crystal & symmetry & system & method & remark & surface formation energy [J/m²] \\
\hline
magnesium cadmium zinc selenide (MgCd$_{2}$ZnSe$_{4}$) & I$\bar{4}$ & (1 0 3) surface plane & r2SCAN+rVV10 & - & 0.70 \\
gadolinium hafnium nitride (Gd$_{2}$HfN$_{3}$) & P$\bar{3}$m1 & (10$\bar{1}$3) surface plane & r²SCAN & - & 1.50 \\
BaPtBi & Pnma & (210) surface & r2SCAN+rVV10 & - & 0.69 \\
Sc-Ag-Cd compound Sc$_{4}$AgCd$_{3}$ & P4/mmm & (0 0 1) surface plane & r²SCAN & - & 1.35 \\
Ho-Al compound Ho$_{2}$Al$_{3}$ & Fdd2 & (0 1 1) surface plane & r²SCAN & - & 1.36 \\
tungsten manganese boride (W$_{2}$MnB$_{2}$) & P4/mbm & (2 0 1) surface plane & r²SCAN & - & 3.14 \\
rocksalt LaP & - & (1 0 0) surface plane & r²SCAN & - & 0.66 \\
CaCuGe2O6 & C2/c & (11-1) surface & r²SCAN & - & 0.83 \\
manganese antimonide (Mn$_{11}$Sb$_{8}$) & Pmn2$_{1}$ & (0 0 1) surface plane & r²SCAN & - & 0.57 \\
monoclinic Co$_{3}$Se$_{4}$ & - & (3 0 $\bar{1}$) surface plane & r²SCAN & - & 0.52 \\
Ti-Ta-Nb compound Ti$_{2}$Ta$_{4}$Nb$_{5}$ & P$\bar{1}$ & (1 0 2) surface plane & r²SCAN & - & 2.31 \\
Tb11Ni4In9 & Cmmm & (110) surface, no spin & r²SCAN & - & 1.10 \\
gallium ruthenium oxide (GaRuO$_{4}$) & P2/c & (1 1 $\bar{1}$) surface plane & r²SCAN & - & 1.05 \\
Mn3Co20B6 & Fm-3m & (100) surface & r²SCAN & - & 2.62 \\
As3 Ge3 K1 & Pnma & (0 0 1) surface plane & r²SCAN & - & 0.27 \\
Li-Pd-In compound LiPdIn$_{4}$ & I4/mcm & (0 0 1) surface plane & r2SCAN+rVV10 & - & 0.75 \\
Fe-Ni compound Fe$_{5}$Ni$_{3}$ & P4/mmm & (1 0 4) surface plane & r²SCAN & - & 2.34 \\
Ti-W-Ga compound Ti$_{2}$WGa & Fm$\bar{3}$m & (3 3 1) surface plane & r²SCAN & - & 2.41 \\
inverse perovskite Sc$_{3}$AlC & - & (3 1 0) surface plane & r²SCAN & - & 1.90 \\
hafnium ruthenium tin arsenide (Hf$_{3}$Ru$_{3}$SnAs$_{2}$) & P$\bar{6}$2m & (20$\bar{2}$1) surface plane & r²SCAN & - & 1.66 \\
barium strontium chromium sulfide (Ba$_{17}$SrCr$_{12}$S$_{36}$) & C2 & (1 0 0) surface plane & r²SCAN & - & 0.70 \\
Sc-Rh-In compound Sc$_{2}$RhIn & P4/mmm & (0 0 1) surface plane & r²SCAN & - & 1.36 \\
Be1 Cu2 Ge1 S4 & I$\bar{4}$ & (1 0 1) surface plane & r²SCAN & - & 0.59 \\
silver zinc fluoride (Ag$_{26}$ZnF$_{27}$) & Fm$\bar{3}$m & (1 1 1) surface plane & r²SCAN & perhaps lowered by a distortion & 0.53 \\
P & C2/m & (20-1) surface & r2SCAN+rVV10 & perhaps lowered by a distortion & 0.14 \\
lead zinc indium oxide (PbZnIn$_{2}$O$_{6}$) & R3 & (01$\bar{1}$2) surface plane & r²SCAN & - & 1.20 \\
lead selenide (Pb$_{6}$Se$_{5}$) & C2/m & (1 0 $\bar{1}$) surface plane & r2SCAN+rVV10 & - & 0.28 \\
iron rhodium germanide (Fe$_{2}$Rh$_{5}$Ge) & Pbam & (2 0 1) surface plane & r²SCAN & - & 2.06 \\
barium lanthanum copper telluride (BaLaCuTe$_{3}$) & Cmcm & (0 1 1) surface plane & r2SCAN+rVV10 & - & 0.50 \\
calcium cobalt germanide (CaCo$_{2}$Ge$_{2}$) & I4/mmm & (0 0 1) surface plane & r²SCAN & - & 1.20 \\
YCo2GeC & Cmcm & (110) surface & r²SCAN & - & 2.07 \\
Ag16InAl15Se8S24 & P1 & (110) surface & r²SCAN & - & 0.56 \\